DFT results

revTPSS run on tetragonal BaMg2Sb2 in I4/mmm finished: computed bandgap energy = 0.41 eV
LDA (VWN) run on BaPdH6 in R-3m, on the lattice of SrPdH6 finished: computed minimum direct band gap = 1.845 eV